Computed values

Task: estimate the HSE06 on r2SCAN geometries result for a Ga atom (bonded to 4 O; 3.65 Å from the defect) at interstitial H (charge +1; as a hydroxyl; nearest metals Ga at 2.4 Å, Zn at 2.5 Å, Zn at 2.6 Å, In at 2.9 Å and Zn at 2.9 Å) in a-InGaZnO4 obtained at a quenching rate of 270 K ps⁻¹ (remark: such values missed their lab check; a learned potential made the glass; includes a lasting rearrangement of the glass).
Answer: ⁷¹Ga QCC (C_Q) 23.0 MHz